{"formula": "GaBr₂Cl", "sg": "P1", "xc": "r2SCAN+D3(BJ)", "mass density [g cm⁻³]": 4.186, "mean nearest-neighbour distance [Å]": 2.453, "a [Å]": 6.230, "lattice constant b [Å]": 6.296, "lattice constant c [Å]": 7.149, "average Ga-site bond length (6 nearest neighbors) [Å]": 2.482}
{"formula": "cadmium scandium zirconium oxide CdSc₂ZrO", "sg": "P4/mmm", "xc": "r2SCAN", "mass density [g cm⁻³]": 5.869, "mean nearest-neighbour distance [Å]": 2.398, "a [Å]": 4.415, "lattice constant c [Å]": 4.492, "average Cd-site bond length (12 nearest neighbors) [Å]": 3.140}
{"formula": "MoAs₂ (molybdenum diarsenide)", "sg": "P6₃/mmc", "xc": "r2SCAN", "mass density [g cm⁻³]": 7.126, "mean nearest-neighbour distance [Å]": 2.445, "a [Å]": 3.491, "lattice constant c [Å]": 10.85, "average Mo-site bond length (6 nearest neighbors) [Å]": 2.518}
{"formula": "bismuth titanium oxide BiTiO₃", "sg": "R3̄c", "xc": "r2SCAN", "mass density [g cm⁻³]": 8.401, "mean nearest-neighbour distance [Å]": 2.094, "a [Å]": 5.725, "lattice constant c [Å]": 12.74, "average Ti-site bond length (6 nearest neighbors) [Å]": 2.021}
{"formula": "iridium platinum germanide IrPtGe", "sg": "F4̄3m", "xc": "r2SCAN", "mass density [g cm⁻³]": 15.91, "mean nearest-neighbour distance [Å]": 2.498, "a [Å]": 5.769, "average Ir-site bond length (4 nearest neighbors) [Å]": 2.498}
{"formula": "Na₂CuAsTe₄", "sg": "I4̄2m", "xc": "r2SCAN", "mass density [g cm⁻³]": 4.304, "mean nearest-neighbour distance [Å]": 2.708, "a [Å]": 6.018, "lattice constant c [Å]": 14.80, "average Te-site bond length (2 nearest neighbors) [Å]": 2.607}
{"formula": "BaSb₂Bi", "sg": "C2/m", "xc": "r2SCAN", "mass density [g cm⁻³]": 6.530, "mean nearest-neighbour distance [Å]": 3.038, "a [Å]": 13.05, "lattice constant b [Å]": 8.925, "lattice constant c [Å]": 5.558, "conventional-cell β [deg]": 112.0}
{"formula": "Zn₃TeS₂", "sg": "I2₁2₁2₁", "xc": "r2SCAN", "mass density [g cm⁻³]": 5.300, "mean nearest-neighbour distance [Å]": 2.434, "a [Å]": 4.000, "lattice constant b [Å]": 6.723, "lattice constant c [Å]": 18.07, "average Zn-site bond length (first coordination sphere) [Å]": 2.476}
{"formula": "La2I5Br", "sg": "Amm2", "xc": "r2SCAN+D3(BJ)", "mass density [g cm⁻³]": 5.353, "mean nearest-neighbour distance [Å]": 3.191, "a [Å]": 10.04, "lattice constant b [Å]": 4.388, "lattice constant c [Å]": 13.97, "mean nearest-neighbour (NN) distance of iodine for a coordination number of 2 [Å]": 3.280}
{"formula": "V8Ir", "sg": "I4/mmm", "xc": "r2SCAN", "mass density [g cm⁻³]": 8.361, "mean nearest-neighbour distance [Å]": 2.558, "a [Å]": 8.957, "lattice constant c [Å]": 2.969, "average Ir-site bond length (14 nearest neighbors) [Å]": 2.768}
{"formula": "InSH", "sg": "P6̄m2", "xc": "r2SCAN", "mass density [g cm⁻³]": 5.640, "mean nearest-neighbour distance [Å]": 2.343, "a [Å]": 3.632, "lattice constant c [Å]": 3.811, "average In-site bond length (3 nearest neighbors) [Å]": 2.097}
{"formula": "TlPSSe2", "sg": "Immm", "xc": "HSE06", "mass density [g cm⁻³]": 4.822, "mean nearest-neighbour distance [Å]": 2.394, "a [Å]": 7.374, "lattice constant b [Å]": 8.526, "lattice constant c [Å]": 9.319, "average Tl-site bond length (10 nearest neighbors) [Å]": 3.664}